{"formula": "gas-phase protolysis Ti(N(CH3)2)4 + CH3CH(CH3)OH → Ti(CH3CH(CH3)O)(N(CH3)2)3 + HN(CH3)2", "xc": "PBE0-D3(BJ)//ωB97X-D3(BJ)", "remark": "the same calculation in ωB97M-V missed its lab check on transition metals' reaction enthalpies", "298 K reaction enthalpy [kJ mol⁻¹]": -64.2}
{"formula": "phosphorus-doped γ-InSe, R3m, with P substituting for 3.12% of the Se atoms (5.3×10²⁰ /cm³)", "case": "bulk, neutral dopants in a periodic supercell, site with 3 In neighbors below the layer midplane (along z), pristine r2SCAN+rVV10 lattice constants, 3m site symmetry, SOC neglected", "xc": "LAK on r2SCAN+rVV10 geometries", "remark": "not checked against measurements; another form is close in energy, and other methods may prefer it", "valence band edge shift due to doping (lowest split component) [eV]": -0.515, "spectral weight (SW) of the lowest of the levels split from the top of the valence band [%]": 9, "doping-induced shift of the second-lowest sublevel of the split valence band edge [eV]": 0.134, "spectral weight of the second-lowest VBM-derived level [%]": 90}
{"formula": "4H-SiC", "case": "molybdenum substitutional on silicon, 4H structure, k site of the Si sublattice, defect charge +2", "xc": "HSE06 (partly with r2SCAN force constants) + T-matrix", "remark": "not checked against measurements; the defect's scattering is probably a little low; a charged defect's resonance can depend on the cell's size; from a small supercell, whose images affect the defect strongly", "lowest frequency of resonant phonon scattering, identified from phase shifts, sharp or broad [THz]": 4.9}
{"formula": "Si(100)-(2×1), with one Br on each dimer atom", "case": "one impact of a neutral 5 eV Cl atom, incident along the normal, aimed at a point 0.1 Å from the highest Si atom, on a line that passes 0.77 Å from Br 2.1 Å above the top and 0.10 Å from Si at the top, slab at 0 K, depths below the host's highest atom, negative above it", "xc": "r2SCAN molecular dynamics", "remark": "one trajectory, not a mean", "potential energy gain after 245.8 fs [eV]": 2.68, "potential energy gain after 455.8 fs [eV]": 1.91}
{"formula": "wurtzite AlN", "case": "rhenium substitutional on aluminum, total magnetic moment 2 μB for q = +2 and 1 μB for q = +1", "xc": "r2SCAN", "remark": "such values missed their lab check", "reorganization energy in charge state +2, from the optimized geometry of charge state +1 [eV]": 0.72, "S (q = +2, from the q = +1 geometry)": 20, "ħω_eff, charge state q = +2, along the +2/+1 configuration coordinate [meV]": 28, "reorganization energy in charge state +1, from the optimized geometry of charge state +2 [eV]": 0.72, "S (q = +1, from the q = +2 geometry)": 20, "ħω_eff, charge state q = +1, along the +2/+1 configuration coordinate [meV]": 29}
{"formula": "amorphous In-Zn oxide (In:Zn = 5:1)", "case": "O atom (bonded to 3 In; 3.22 Å from the defect) at an O vacancy (charge +2; the missing O was bonded to 1 In and 2 Zn; nearest metals Zn at 2.0 Å, Zn at 2.1 Å, In at 2.3 Å, Zn at 3.2 Å and In at 3.6 Å)", "xc": "LAK on r2SCAN geometries", "remark": "such values missed their lab check; a learned potential made the glass", "oxygen-17 quadrupolar coupling C_Q [MHz]": 2.92}
{"formula": "non-crystalline In–Ga–Zn oxide with [In]:[Ga]:[Zn] = 2:3:1", "case": "O atom (bonded to 3 In; 2.18 Å from the defect) at an O vacancy (charge +2; the missing O was bonded to 2 In, 1 Ga and 1 Zn; nearest metals In at 2.1 Å, Ga at 2.2 Å, In at 2.3 Å, Zn at 2.6 Å and In at 3.2 Å)", "xc": "HSE06 on r2SCAN geometries", "remark": "such values missed their lab check; a learned potential made the glass", "oxygen-17 quadrupolar coupling C_Q [MHz]": 6.56}
{"formula": "monoclinic ZrO2", "case": "niobium substitutional on zirconium paired with a strontium substitutional on zirconium, charge state -1", "xc": "r2SCAN", "net Bader charge of one oxygen atom located 2.9 Å from the center of the defect, for the higher-valued of 2 kinds of site there [e]": -1.24, "Bader effective charge of an individual O atom at a distance of 3.0 Å from the defect center [e]": -1.27, "Bader effective charge of an individual O atom at a distance of 3.1 Å from the defect center [e]": -1.35, "Bader effective charge of an individual O atom at a distance of 3.5 Å from the defect center [e]": -1.35, "Bader effective charge of an individual O atom at a distance of 3.8 Å from the defect center [e]": -1.33, "Bader effective charge of an individual O atom at a distance of 3.9 Å from the defect center [e]": -1.34}
{"formula": "low-density amorphous InGaZnO4 (5.24 g/cm³)", "case": "O atom (bonded to 2 In and 1 Ga; 2.86 Å from the defect) at an O vacancy with one H 2.8 Å away (charge -1; as H on metal; the missing O was bonded to 2 Ga and 2 Zn; the metals nearest to the vacant site are Ga at 1.5 Å, Ga at 1.6 Å, Zn at 2.5 Å, Zn at 2.8 Å and Ga at 3.6 Å)", "xc": "r2SCAN", "remark": "not checked against measurements; a learned potential made the glass; metals trap two of the electrons, and in HSE06 such forms are almost never as stable as charge +1; without the cell's charged background, about 0.2 eV higher per unit of positive charge; with the core hole its sign may differ", "initial-state oxygen 1s core-electron binding energy minus its mean value in the film without defects [eV]": -0.28, "initial-state ΔBE(O 1s) vs. the same atom without the defect [eV]": -0.24}
{"formula": "sulfur impurity at the CSL Σ5 (210)[001] symmetric tilt boundary in fcc gold", "case": "1 solute atom per 0.76 nm²", "xc": "RPBE", "remark": "the same calculation in r2SCAN missed its lab check", "segregation energy at the most stable site, relative to a substitutional site in bulk Au (negative = favorable segregation) [eV]": -0.59}
{"formula": "sapphire (Al2O3)", "case": "yttrium substitutional on aluminum paired with an yttrium substitutional on aluminum, charge -1, spin 1/2, about C1 symmetry, nucleus: O with 3 Al at 1.79 to 1.97 Å and 1 Y at 2.11 Å, 3.25 Å from the atom with the most spin", "xc": "HSE06", "remark": "the sign means little, as η is near 1", "quadrupolar coupling constant χ of oxygen-17 [MHz]": -3.14, "EFG asymmetry (Vxx − Vyy)/Vzz": 0.90}
{"formula": "α-cristobalite SiO2(101) surface with 2.4 OSi(CH3)3 and 2.4 OH groups per nm²", "case": "C atom (in a molecule with no bond to the surface; bonded to 3 H and N; one of 6 alike) of intact adsorbed ZrCp(NMe2)3, coverage 0.61 × 10¹⁴ cm⁻²", "xc": "r2SCAN ΔSCF on r2SCAN+rVV10 geometries", "remark": "not checked against measurements; one of several forms of this termination", "C 1s core-level shift relative to C bonded to 3 H and N in gas-phase ZrCp(NMe2)3 [eV]": -0.84, "initial-state part of the C 1s shift (relative to C bonded to 3 H and N in gaseous ZrCp(NMe2)3) [eV]": -0.28, "screening contribution to the C 1s CLS vs. C bonded to 3 H and N in gas-phase cyclopentadienyl tris(dimethylamido)zirconium [eV]": -0.56}
{"formula": "ZrHfO4", "sg": "Pc, monoclinic", "case": "carbon substitutional on oxygen, O site, 2 Hf + 2 Zr neighbours at a mean 2.19 Å, net moment 0 μB at charge +2 and 1 μB at charge +1, metastable form at charge +1", "xc": "DD-r2SCAN", "remark": "it has rearranged away from the named sites; one charge is never the lowest (negative U)", "(+/2+) thermodynamic transition level above the valence band edge [eV]": 4.75, "(+/2+) thermodynamic transition level below the conduction band edge [eV]": 1.58}
{"formula": "monoclinic HfO2", "case": "yttrium substitutional on hafnium paired with copper at an interstitial site, global-minimum configuration found for each charge state", "xc": "HSE06", "remark": "not checked against measurements", "relaxation volume in charge state 0 [Å^3]": 11.2, "formation energy sensitivity to equibiaxial tensile strain in the (001) plane for the defect with charge 0, ∂E_form/∂ε [meV/%]": -251, "dE_f/dε (uniaxial stress ∥ [100], tensile ε > 0, q = 0) [meV/%]": -79}
{"formula": "ZrB2", "sg": "P6/mmm", "case": "Ca on Zr's site, rich limits set by the pure elements or spontaneous vacancies, ignoring other compounds", "xc": "optB86b-vdW on r2SCAN geometries", "remark": "not checked against measurements; may not be converged with the cell's size", "dissolution energy of Ca from bulk Ca (Zr-rich) [eV]": 2.44, "dissolution energy of Ca from bulk Ca (B-rich) [eV]": -0.72}
{"formula": "α-AlF3(01-12) at its sixfold site", "case": "reaction Al* + 3 F* + N2H4(g) → Al vacancy + AlF3(N2H4)(g) at a top Al atom (originally bonded to 6 F), 1.92 nm² cell", "xc": "rev-vdW-DF2//r2SCAN+rVV10", "remark": "not checked against measurements", "overall reaction energy per atom removed [eV]": 3.09}
{"formula": "TaN", "sg": "P-62m, hexagonal", "case": "germanium substitutional on tantalum, lowest of the nonequivalent sites, elemental-reference or zero-vacancy-energy bounds for the rich limits, equilibrium with other compounds disregarded", "xc": "r2SCAN", "remark": "not checked against measurements; may not be converged with the cell's size", "dissolution energy of Ge from bulk Ge (Ta-rich) [eV]": 3.90, "dissolution energy of Ge from bulk Ge (N-rich) [eV]": 1.20}
{"formula": "N replacing O near the interface of SiO2 on the polar Al0.25Ga0.75N surfaces", "case": "2.1 Å into the amorphous SiO2 from interface 2, the N face, (000-1), of Al0.25Ga0.75N against SiO2, at a site bonded to 1 Ga + 1 Si, Fermi level at the VBM of Al0.25Ga0.75N, against N2 molecules and O2 molecules", "xc": "HSE06", "remark": "one site in one model; not checked against measurements", "defect formation energy in charge state +2 [eV]": 2.56, "defect formation energy in charge state +1 [eV]": 3.41, "defect formation energy in charge state 0 [eV]": 5.06, "defect formation energy in charge state -1 [eV]": 7.25}
{"formula": "WC", "sg": "P-6m2", "case": "interstitial P, P takes a site of C and pushes that atom out, under 1 bar each of PH3 and H2, if no compound forms", "xc": "r2SCAN+rVV10 on rescaled r2SCAN geometries", "remark": "not checked against measurements; the small cell strains the interstitial, raising its energy", "common logarithm of the equilibrium P-to-host atom ratio in solid solution at 100 °C": -78.1, "common logarithm of the equilibrium P-to-host atom ratio in solid solution at 400 °C": -42.9, "common logarithm of the equilibrium P-to-host atom ratio in solid solution at 800 °C": -26.5}
{"formula": "heavily magnesium-doped AlP (F-43m, 1.5×10²¹ dopant atoms/cm³ on 6.25% of the aluminum sites)", "case": "neutral dopants on a regular lattice, r2SCAN cell of the dopant-free crystal, SOC off", "xc": "TASK on r2SCAN geometries", "remark": "the same calculation in HSE06 missed its lab check", "calculated energy gap change of the dopant-free host with an equal number of holes in a homogeneous neutralizing background [eV]": 0.060, "hole effective mass from the plasma frequency (undoped host in jellium, same p) [m₀]": 0.658, "unscreened plasmon energy of the undoped host at matched hole density in a homogeneous neutralizing background [eV]": 1.78}
{"formula": "rock-salt MgO", "case": "fluorine substitutional on oxygen paired with hydrogen at an interstitial site, charge 0, C3v symmetry, local vibrational mode: the 2nd highest of 2", "xc": "r2SCAN", "kinetic energy distribution (KED) fraction for the H atom in the defect": 0.95, "kinetic energy distribution (KED) fraction for the F atom in the defect": 0.04, "angle between ⟨111⟩ and the displacement of the defect H atom [°]": 0}
{"formula": "vacancy-compensated In-doped Pca2₁ ZrO2, In on 6.25% of cation sites and vacancies on 1.56% of O sites", "case": "uniform switching with polar-spacer interchange, (001) film, ε_biax = -2%, one quasirandom Zr30In2O63 cell", "xc": "PBEsol", "remark": "not checked against measurements", "polarization reversal barrier [meV per formula unit]": 36.0, "energy difference between the reversed and initial states at fixed dopant positions [meV per formula unit]": 14.7, "ferroelectric polarization Ps along c, half of the total reversal 2P_s [μC cm⁻²]": 55.7}
{"formula": "amorphous SiCN:H dielectric whose H atomic fraction is 21% (represented by Si46N32C26H28)", "case": "reaction Si-C + H2 → Si-H + H-C of one molecule with one Si-C bond, minimum from a search over such bonds", "xc": "PBE0-D3(BJ) on r2SCAN+rVV10 geometries", "remark": "barely checked against measurements; the glass is a bond-switching model; this glass's gap and easiest reactions may be those of defects; probably about 0.2 eV too low, to judge by coupled cluster on molecules", "energy of the activated complex relative to the free gas and the bare glass [eV]": 1.26}
{"formula": "O vacancy in amorphous In–Ga–Zn–O with a cation ratio In:Ga:Zn of 4:1:1", "case": "S3 (174-atom structural model)", "xc": "HISS", "remark": "a learned potential made the glass; not checked against measurements", "Em (long-range, from the deepest site), q = +2 [eV]": 1.39}